Computed values

Formula & Space group & System & Method & Result \\
\hline
SmCd2 & - & (10-10) film, about 9 Å thick, with In for the outermost Cd & r2SCAN & electron work function 4.32 eV \\
MoP & P3m1, No. 156 & Mo-site Zr (ZrMo), site fraction 1/18 & PBEsol & density of states within about 0.4 eV of the Fermi energy 0.422 states/eV per atom \\